G0W0@ωB97X-D3(BJ)//ωB97X-D3(BJ) gives gaseous C6F12O (name: perfluoro(2-methyl-3-pentanone)) (remark: not checked against measurements) a binding energy of occupied level 13 (counted from the highest, with levels of like energy grouped) of 20.2 eV, a binding energy of occupied level 14 (counted from the highest, with levels of like energy grouped) of 21.1 eV, a binding energy of occupied level 15 (counted from the highest, with levels of like energy grouped) of 21.5 eV, a binding energy of occupied level 16 (counted from the highest, with levels of like energy grouped) of 21.7 eV, a binding energy of occupied level 17 (counted from the highest, with levels of like energy grouped) of 22.5 eV and a binding energy of occupied level 18 (counted from the highest, with levels of like energy grouped) of 23.6 eV.
TASK gives a Si vacancy near the interface of Hf0.5Zr0.5O2/SiO2 on (001)-oriented Si (Si region, 7.2 Å from its upper (001) boundary with SiO2 (interface no. 1), 4 Si in the site's first coordination shell) (remark: one site in one model; a nearby site is lower; a lower state of another sort isn't counted; the same calculation in HSE06 missed its lab check) a transition level above valence band of Si (+1/0) of 0.02 eV.
HSE06 + a hydrogenic model with r2SCAN's band mass predicts that a K interstitial defect in ordered Mg0.5Zn0.5O (Pmc2_1) (ordered alloy) (remark: a lower state may be missing; the host's gap may be too narrow; this method missed its lab check) has a transition level above valence band (+1/0) of 3.78 eV and a transition level below conduction band (+1/0) of 0.08 eV.
DFT (r2SCAN) gives a periodically ordered alloy containing 1 Nb_Mo per 16 Mo lattice sites in molybdenum (Mo) (Im-3m) (Mo15Nb cell in Pm-3m, no net charge, uniaxial-stress tension in [100], other stress components zero) a distance between the Mo-Mo neighbours that the load stretches most (at 0% tensile strain) of 3.176 Å, a distance between the Mo-Mo neighbours that the load stretches most (at 1% tensile strain) of 3.209 Å, a distance between the Mo-Mo neighbours that the load stretches most (at 2.5% tensile strain) of 3.259 Å, a distance between the Mo-Mo neighbours that the load stretches most (at 5% tensile strain) of 3.344 Å, a distance between the Mo-Mo neighbours that the load stretches most (at 7.5% tensile strain) of 3.430 Å and a distance between the Mo-Mo neighbours that the load stretches most (at 10% tensile strain) of 3.517 Å.
rev-vdW-DF2 on r2SCAN+rVV10 geometries gives the reaction Si-O + HBr → Si-Br + H-O of one molecule with one Si-O bond in OSG (SiCOH) with one methyl group per three Si atoms (modeled as Si30C10O55H30) (single typical site: bond length 1.63 Å, Si under attack with 3 O and 1 C neighbors, departing O with 2 Si neighbors and a bond angle of 144°) (remark: barely checked against measurements; the glass is a bond-switching model; probably about 0.2 eV too low, to judge by coupled cluster on molecules; the attacked bond doesn't fully break; a higher saddle may lie on the way) a transition-state energy (relative to the free gas and the empty glass) of 1.52 eV and an activation barrier (from the molecule's lowest state beside the bond) of 1.47 eV.
PBEsol on r2SCAN geometries gives an excess Rh atom in non-crystalline Ta3N5 (total charge +3, sample mean over the set of cells) (remark: not checked against measurements; a learned potential made the glass; charge or spin leaves the guest in some cells; a lower path may be missing) a barrier to migrate 10 Å from its lowest site of 2.47 eV.
HSE06 on r2SCAN+rVV10 geometries predicts that the non-polar Pbcn phase of HfO2 with 6.25% of the cations replaced by Ba and 12.5% by Ta (fully relaxed Hf26Ta4Ba2O64 supercell, one special quasi-random structure) (remark: not checked against measurements) has a computed band gap (counting any defect levels) of 5.21 eV.
hybrid DFT (HSE06) gives a H interstitial defect neighboring Sr on the Hf site in ordered Hf0.5Zr0.5O2 (Pc) (polar orthorhombic phase, Hf and Zr in alternate (001) planes, charge 0, spin 1/2, about C1 symmetry, nucleus: O with 2 Hf at 2.04 to 2.14 Å and 1 Zr at 2.17 Å, 4.56 Å from the atom with the most spin) (remark: this charge is never the stable one) a principal ¹⁷O hyperfine value (smallest in size) of 0.02 MHz, a principal ¹⁷O hyperfine value (middle in size) of 0.12 MHz, a principal ¹⁷O hyperfine value (largest in size) of -8.90 MHz and a core-polarization part of the isotropic ¹⁷O hyperfine coupling of 2.44 MHz.
hybrid DFT (HSE06) gives an O vacancy neighboring F on the O site in quartz (silicon dioxide) (P3_221) (net magnetization 0 μB (q = +3), 1 μB (q = +2), metastable geometry for q = +3) (remark: one charge is never the lowest (negative U); the pair isn't bound at some charges; an unsure charge correction; one vibration describes it poorly; such values missed their lab check) a Huang Rhys factor (charge +3, from the geometry of charge +2) of 72, an effective phonon energy (charge +3, along the +3/+2 configuration coordinate) of 30 meV, a Huang Rhys factor (charge +2, from the geometry of charge +3) of 70 and an effective phonon energy (charge +2, along the +3/+2 configuration coordinate) of 43 meV.
r2SCAN+rVV10 gives the ligand transfer F* + B(NMe2)3 → NMe2* + BF(NMe2)2, which hands NMe2 to a top Li atom (originally bonded to 5 F) on (100) LiF surface (lateral cell area of 1.18 nm²) (remark: the saddle may be that of another motion) a Bader charge of the reacting Li atom at the transition state of 0.91 e, a Bader charge of the reacting F atom at the transition state of -0.91 e, a Bader charge of the reacting B atom at the transition state of 2.32 e and a Bader charge of the reacting N atom at the transition state of -1.23 e.
DFT (r2SCAN) predicts that a Zn atom (neighbours O at 1.92, 1.95 and 2.02 Å; H at 1.80 and 1.89 Å; nearest metal Ga at 3.11 Å; 1.79 Å from the defect) at an O vacancy holding two H (charge 0; as two H on metals; the missing O was bonded to 1 In, 1 Ga and 1 Zn; nearest metals Zn at 1.8 Å, Ga at 2.1 Å, In at 2.6 Å, Ga at 3.1 Å and Ga at 3.2 Å) in amorphous In-Ga-Zn oxide (In:Ga:Zn = 1:2:1) (remark: such values missed their lab check; a learned potential made the glass) has a quadrupole coupling C_Q of ⁶⁷Zn of 10.7 MHz and a field-gradient asymmetry η of 0.51.
PBE0-D3(BJ)/SMD//B3LYP-D4 predicts that the aqueous oxidation of the Si-Ge bond of Si(GeH3)(OH)2-GeH3 (a cluster model of SiGe) by H2O2 (1 further explicit water, etchant at 1 mol/L, an alternative to the lowest path found, one-step oxidation) (remark: this method missed its lab check; ωB97M-V's barriers for Ge and SiGe are far above those from measured etch rates) has a Gibbs energy barrier at 25 °C (largest rise from the reactants or any minimum reached first) of 100.1 kJ/mol.